Simulation summary

crystal  case  theory  θ_C-Co-P [deg]  θ_N-Co-P [deg]
gaseous Co(CO)2(NO)(PMe3)  name: dicarbonyl(nitrosyl)(trimethylphosphine)cobalt  ωB97X-D3(BJ)  99  110